Compound  Symmetry  Functional  Result
Hf6Co2N  P21/c, #14  DFT-r2SCAN  quadrupole coupling size (N) 0.506 MHz; highest NQR line (N) 0.446 MHz
Ba2GaGeAs  P21/m, #11  r²SCAN+rVV10  quadrupole coupling size (Ge) 17.9 MHz; highest NQR line (Ge) 2.74 MHz; field gradient Vzz (As) -12.3 ×10²¹ V/m²; field gradient's asymmetry (As) 0.95; quadrupole coupling size (As) 92.4 MHz; highest NQR line (As) 52.6 MHz
Li5Zn2Al2  P-3m1  DFT-r2SCAN  quadrupole coupling size (Al) 1.80 MHz; highest NQR line (Al) 0.539 MHz
RbGePo3  P-1, #2  r²SCAN+rVV10  quadrupole coupling size (Ge) 23.7 MHz; highest NQR line (Ge) 3.75 MHz
LiMnAlO4  Imma, #74  r²SCAN+U  quadrupole coupling size (Mn) 26.8 MHz; highest NQR line (Mn) 7.70 MHz; field gradient Vzz (Al) -1.20 ×10²¹ V/m²; field gradient's asymmetry (Al) 0.95; quadrupole coupling size (Al) 4.24 MHz; highest NQR line (Al) 1.13 MHz
Ba2PdBi5  I4mm  r²SCAN+rVV10  quadrupole coupling size (Pd) 34.4 MHz; highest NQR line (Pd) 10.3 MHz
Rb2CaEuBi2  P-4m2  r²SCAN+rVV10  quadrupole coupling size (Ca) 1.37 MHz; highest NQR line (Ca) 0.293 MHz; field gradient Vzz (Eu) 4.95 ×10²¹ V/m²; field gradient's asymmetry (Eu) 0.00; quadrupole coupling size (Eu) 108 MHz; highest NQR line (Eu) 32.4 MHz
C18H14BrNO  P21, #4  r²SCAN+rVV10  quadrupole coupling size (N) 3.80 MHz; highest NQR line (N) 2.98 MHz; field gradient Vzz (Br) 74.1 ×10²¹ V/m²; field gradient's asymmetry (Br) 0.15; quadrupole coupling size (Br) 553 MHz; highest NQR line (Br) 278 MHz
Rb2CaCu2Cl6  C2/m, #12  r²SCAN+rVV10  quadrupole coupling size (Ca) 0.901 MHz; highest NQR line (Ca) 0.186 MHz; field gradient Vzz (Cu) 12.0 ×10²¹ V/m²; field gradient's asymmetry (Cu) 0.02; quadrupole coupling size (Cu) 64.0 MHz; highest NQR line (Cu) 32.0 MHz
NaSr2BiS4  Imma, #74  r²SCAN+rVV10  quadrupole coupling size (Bi) 214 MHz; highest NQR line (Bi) 35.6 MHz
LiMn(AsO4)(CO3)  P21, #4  r²SCAN+U  quadrupole coupling size (Mn) 7.04 MHz; highest NQR line (Mn) 2.06 MHz; field gradient Vzz (C) 2.63 ×10²¹ V/m²; field gradient's asymmetry (C) 0.69; field gradient Vzz (As) -2.46 ×10²¹ V/m²; field gradient's asymmetry (As) 0.62
Cs2Th(PO4)2  I41/amd, #141  DFT-r2SCAN  quadrupole coupling size (Th) 262 MHz; highest NQR line (Th) 78.6 MHz; field gradient Vzz (P) -0.47 ×10²¹ V/m²; field gradient's asymmetry (P) 0.39
La2CuCdAs2O2  P-4m2, #115  DFT-r2SCAN  quadrupole coupling size (Cu) 6.48 MHz; highest NQR line (Cu) 3.24 MHz; field gradient Vzz (Cd) -0.29 ×10²¹ V/m²; field gradient's asymmetry (Cd) 0.00; field gradient Vzz (As) -7.38 ×10²¹ V/m²; field gradient's asymmetry (As) 0.77
LiSbBr6  C2/m  r²SCAN+rVV10  quadrupole coupling size (Sb) 8.14 MHz; highest NQR line (Sb) 2.36 MHz
Ti3MoGa  Cmcm, #63  DFT-r2SCAN  quadrupole coupling size (Ga) 2.35 MHz; highest NQR line (Ga) 1.30 MHz
La3Cu4Al4  I-43m, #217  DFT-r2SCAN  quadrupole coupling size (Cu) 4.04 MHz; highest NQR line (Cu) 2.02 MHz; field gradient Vzz (Al) 0.59 ×10²¹ V/m²; field gradient's asymmetry (Al) 0.00; quadrupole coupling size (Al) 2.10 MHz; highest NQR line (Al) 0.630 MHz
BiMgIrO6  P-31c, #163  DFT-r2SCAN  quadrupole coupling size (Mg) 2.06 MHz; highest NQR line (Mg) 0.618 MHz; field gradient Vzz (O) -10.1 ×10²¹ V/m²; field gradient's asymmetry (O) 0.40; quadrupole coupling size (O) 6.25 MHz; highest NQR line (O) 1.82 MHz
V2NiRh9  P4/mmm, #123  DFT-r2SCAN  quadrupole coupling size (Ni) 7.93 MHz; highest NQR line (Ni) 4.01 MHz
Co8RuSe8  Fm-3m, #225  DFT-r2SCAN  quadrupole coupling size (Ru) 11.7 MHz; highest NQR line (Ru) 3.51 MHz
CsNaSb2  Pnma  r²SCAN+rVV10  quadrupole coupling size (Na) 0.893 MHz; highest NQR line (Na) 0.483 MHz
K2CaMgAs2  P-4m2, #115  r²SCAN+rVV10  quadrupole coupling size (Ca) 1.17 MHz; highest NQR line (Ca) 0.251 MHz; field gradient Vzz (Mg) 0.90 ×10²¹ V/m²; field gradient's asymmetry (Mg) 0.00; quadrupole coupling size (Mg) 4.32 MHz; highest NQR line (Mg) 1.30 MHz
C8H9CoNO6  P-1, #2  r²SCAN+rVV10  quadrupole coupling size (Co) 104 MHz; highest NQR line (Co) 20.7 MHz
(H3O)SbF6  I213  r²SCAN+rVV10  quadrupole coupling size (O) 9.66 MHz; highest NQR line (O) 2.90 MHz; field gradient Vzz (H) 2.97 ×10²¹ V/m²; field gradient's asymmetry (H) 0.16; quadrupole coupling size (H) 0.205 MHz; highest NQR line (H) 0.162 MHz
TlAgMnBr4  P21/m, #11  r²SCAN+U+rVV10  quadrupole coupling size (Mn) 20.8 MHz; highest NQR line (Mn) 5.67 MHz